First-principles data

Formula; Symmetry; Case; Theory; Mean distance from H to 2 Zr neighbours (for the defect's H, 72-site cell, one k-point) [Å]
monoclinic ZrO2; P21/c; La on Zr's site next to interstitial H, charge -2, C1 symmetry; HSE06 at r2SCAN's lattice; 2.099